Calculations on cadmium incorporated on the aluminum sublattice in w-AlN (charge 0, spin 1/2, about C3v symmetry, nucleus: N with 4 Al at 1.89 Å, 2.87 Å from the atom with the most spin, mean of 3 alike) with HSE06 yield an isotropic ¹⁴N hfcc of 2.82 MHz, a ¹⁴N anisotropic hyperfine constant b (A∥ = a + 2b) of 2.52 MHz, a ¹⁴N NQCC of 0.16 MHz, an EFG asymmetry parameter η of 0.54, a spin-up minus spin-down electron count in the atom's Voronoi cell of 0.044 electrons and an atomic s spin population ρ_s (PAW sphere) of 0.002 electrons.
With PBEsol on HSE06 geometries, we obtain for the lithium–vacancy complex (Li_Ga–V_N) in wurtzite GaN (P63mc, No. 186) (charge 0, spin 1/2, about Cs symmetry, nucleus: N with 4 Ga at 1.91 to 1.98 Å, 1.91 Å from the atom with the most spin, mean of 2 alike) (remark: this charge is never the stable one) an isotropic ¹⁴N hfcc of 6.98 MHz, a ¹⁴N anisotropic hyperfine constant b (A∥ = a + 2b) of 1.97 MHz, a ¹⁴N NQCC of 0.52 MHz and a spin-up minus spin-down electron count in the atom's Voronoi cell of 0.041 electrons.